SevenNet-0 (machine-learned potential) predicts that MgGeTl2In2O8 (Cm) has a bulk elastic modulus of 72 GPa.